hybrid DFT (HSE06) predicts that Li at the Zn position neighboring an O vacancy (Li_Zn–V_O) in B4 zinc monoxide (charge 0, spin 1/2, about Cs symmetry, nucleus: O with 4 Zn at 1.94 to 2.00 Å, 3.22 Å from the atom with the most spin, mean of 2 alike) (remark: this charge is never the stable one) has a p-projected spin magnetization within the atom's PAW sphere of 0.024 electrons.